tetragonal NaFeI$_{4}$ (#82); r²SCAN (remark: not the ground state); net magnetization 0.83 μ_B/atom